{"formula": "Ba3ZrTi2O9", "sg": "Amm2", "case": "+1% biaxial strain in the (001) plane", "xc": "DFT (PBEsol)", "remark": "doubtful", "hole mass (harmonic mean over directions) [m_e]": 1.378}
{"formula": "AlBN₂", "sg": "Amm2", "case": "at 3 GPa", "xc": "GLLB-SC", "hole mass (harmonic mean over directions) [m_e]": 1.064}
{"formula": "NaTcO4", "sg": "I41/a", "case": "at 3 GPa", "xc": "DFT (r2SCAN)", "hole mass (harmonic mean over directions) [m_e]": 2.539}
{"formula": "rock-salt magnesium telluride", "xc": "PW91", "remark": "doubtful: the gap is so narrow that the bands may be inverted", "hole mass (harmonic mean over directions) [m_e]": 0.450}
{"formula": "barium hexafluorosilicate", "sg": "P2/m", "case": "on the lattice of BaTiF6", "xc": "DFT (PBE)", "remark": "doubtful", "hole mass (harmonic mean over directions) [m_e]": 7.945}
{"formula": "titanium dioxide", "sg": "P3₂21", "case": "+1.2% biaxial strain in the (11-20) plane", "xc": "DFT (PBEsol)", "remark": "doubtful", "hole mass (harmonic mean over directions) [m_e]": 1.676, "lab value": "unstrained TiO2 (anatase, I41/amd): hole mass = 0.8 m_e (298 K)"}
{"formula": "Ga3Al2Sb5", "sg": "R3m", "xc": "PBE+D4", "hole mass (harmonic mean over directions) [m_e]": 0.076}
{"formula": "ordered Cd₀.₂₅Hg₀.₂₅Zn₀.₅Te", "sg": "Cm", "case": "+2% uniaxial strain along [010]", "xc": "PBE+D3(BJ)", "hole mass (harmonic mean over directions) [m_e]": 0.097}